Calculated properties

DFT-LDA predicts that the (100) surface plane of SnO$_{2}$ [Pnma] (thickness t = 9.2 Å) (remark: doubtful: it includes the strain energy of another functional's geometry) has a γ$_{surf}$ of 0.97 J/m^2.
SevenNet-l3i5 (machine-learned potential) predicts that the (11-20) surface of KPtF6 [R-3m] (3.8 Å film) has a γ$_{surf}$ of 0.12 J/m^2.
DFT (r2SCAN) gives the (10-10) surface of Mg2Pd3Sb [P-3m1] (3.9 Å film) a γ$_{surf}$ of 1.10 J/m^2.
vdW-DF2 predicts that the (11-20) surface of InAl3P2Sb2 [R3m] (6.3 Å film) (remark: doubtful: it includes the strain energy of another functional's geometry) has a γ$_{surf}$ of 0.57 J/m^2.